DFT results

clean TiN(100) surface, reaction MoCl5 → MoCl4* + Cl* at a full inhibitor layer of iodoethane (bound by EtI → C2H5* + I*; 1.7 per nm²), less one molecule per cell,, surface cell area 1.78 nm²; r2SCAN+rVV10 (remark: an unconfirmed saddle; its electronic state is in doubt; the inhibitors move aside, over an unknown barrier); Bader net atomic charge of the reacting Ti at the saddle point 1.94 e; Bader net atomic charge of the reacting Mo at the saddle point 1.39 e; Bader net atomic charge of the reacting Cl at the saddle point -0.65 e